Calculated properties

La$_3$Rh$_4$P$_4$(1 0 7) surface (space group Immm); r2SCAN; γ$_{surf}$: 1.07 J/m^2
Ti4CrBi2 (space group I4/mcm), (210) surface; r2SCAN; γ$_{surf}$: 1.27 J/m^2
Ta2Be3 (space group Cmcm), (131) surface; r2SCAN; γ$_{surf}$: 3.03 J/m^2
Cu$_2$CdSiTeS$_3$(0 0 1) surface (space group Cm); r2SCAN (remark: may be polar); γ$_{surf}$: 0.83 J/m^2
LuSiB(0001) surface (space group P$\bar{6}$m2); r2SCAN; γ$_{surf}$: 1.81 J/m^2
ZrPd$_2$(1 0 3) surface (space group I4/mmm); r2SCAN; γ$_{surf}$: 1.83 J/m^2
ordered Hf$_{0.25}$Zr$_{0.75}$O$_2$(1 1 2) surface (space group P$\bar{1}$); r2SCAN; γ$_{surf}$: 1.18 J/m^2
TaNbSe$_3$(1 0 $\bar{1}$) surface (space group P2$_1$/m); r2SCAN; γ$_{surf}$: 0.13 J/m^2
MgAl$_{10}$O$_{16}$(10$\bar{1}$4) surface (space group R3m); r2SCAN (remark: may be polar); γ$_{surf}$: 1.87 J/m^2
InAsTe$_3$(2 0 1) surface (space group P2$_1$/c); r2SCAN; γ$_{surf}$: 0.01 J/m^2
Sr$_4$Cu$_2$O$_7$(1 1 $\bar{2}$) surface (space group C2/m); r2SCAN; γ$_{surf}$: 0.85 J/m^2
Ni$_5$SiB(1 0 2) surface (space group P4/mmm); r2SCAN; γ$_{surf}$: 2.51 J/m^2
GaAlO2 (space group Ima2), (112) surface; r2SCAN; γ$_{surf}$: 0.71 J/m^2
ZrVTc$_2$(1 1 0) surface (space group Fm$\bar{3}$m); r2SCAN; γ$_{surf}$: 2.58 J/m^2
Nb$_3$Mo(2 2 1) surface (space group Pm$\bar{3}$n); r2SCAN; γ$_{surf}$: 2.46 J/m^2
La$_2$Cu$_2$Ga(0 6 1) surface (space group Cmmm); r2SCAN (remark: perhaps lowered by a distortion); γ$_{surf}$: 0.94 J/m^2
Pd3Cu (space group I4/mmm), (213) surface; r2SCAN; γ$_{surf}$: 1.73 J/m^2
Zn7Sn8BiAs16 (space group I-4), (102) surface; r2SCAN; γ$_{surf}$: 0.53 J/m^2
CdRuTe$_4$(1 1 0) surface (space group P2/m); r2SCAN (remark: perhaps lowered by a distortion); γ$_{surf}$: 0.22 J/m^2
Ti$_2$NbO$_6$(1 0 0) surface (space group P4$_2$/mnm); r2SCAN; γ$_{surf}$: 0.98 J/m^2
HfNi2 (space group I4/mmm), (112) surface, no spin; r2SCAN (remark: perhaps lowered by a distortion); γ$_{surf}$: 1.99 J/m^2
NdMn$_4$Si$_2$(1 3 0) surface (space group Cmmm); r2SCAN; γ$_{surf}$: 1.42 J/m^2
Cu$_8$Ga$_7$AlO$_{16}$(1 2 0) surface (space group C2/m); r2SCAN; γ$_{surf}$: 0.88 J/m^2
MgCdSi$_2$As$_4$(1 0 0) surface (space group I$\bar{4}$); r²SCAN+rVV10; γ$_{surf}$: 1.05 J/m^2